Computed values

DFT-r2SCAN run on La₃Co₈ (space group Im3̄m, #229) finished: shear modulus = 35 GPa, Young's modulus = 93 GPa
DFT-r2SCAN run on CsTl₃Sn₄S₆ (space group P1̄, #2) finished: electronic permittivity by r2SCAN = 8.33
DFT-r2SCAN run on Ta₉Os₈AuSn₃Sb₆ (space group P31m, #157) finished: shear modulus = 80 GPa, Young's modulus = 211 GPa
DFT-r2SCAN run on MgGa₂N₂ (space group R3̄m, #166) finished: density = 5.48 g/cm³, energy above competing phases = -1 meV/atom, cohesive energy = 4.05 eV/atom
r2SCAN+U run on GaVO4 (space group P2/c) finished: net moment = 0.00 μB/atom
r2SCAN+rVV10 run on WMoTe₄(112̄8) surface (space group P6̄m2, #187) (remark: perhaps lowered by a distortion) finished: surface energy = 0.75 J/m2
r2SCAN+rVV10 run on Hg2Sn (space group P-3m1) finished: computed band gap = 0.00 eV
DFT-r2SCAN run on MgPtTeO6 (space group P321), (01-11) surface (remark: may be polar) finished: surface energy = 1.49 J/m2
DFT-r2SCAN run on zinc-blende beryllium monoxide(110) surface finished: ionization energy = 7.55 eV
DFT-r2SCAN run on SrPd₂Al₂(112) surface (space group P4/nmm, #129) finished: work function = 3.45 eV
DFT-r2SCAN run on KCuO(110) surface (space group Cmcm, #63) finished: surface energy = 0.26 J/m2
r2SCAN+rVV10 run on K₂PdH₆ (space group Fm3̄m, #225) finished: energy of formation = -0.29 eV/atom
DFT-r2SCAN run on RbKCdSn(011) surface (space group Pmmn, #59) finished: surface energy = 0.27 J/m2
DFT-HSE06 run on elemental gallium (space group R3̄m, #166), non-spin-polarized finished: density = 5.24 g/cm³; vs observed: Ga (complex, Cmce): density = 5.91 g/cm³ (298 K)
r2SCAN+U run on Ti₆IrNbO₁₆ (space group C2/m, #12) finished: volume = 10.7 Å³/atom
DFT-r2SCAN run on CsZnInTe₃ (space group C2/c, #15) finished: density = 4.97 g/cm³, energy above competing phases = 1 meV/atom, cohesive energy = 2.71 eV/atom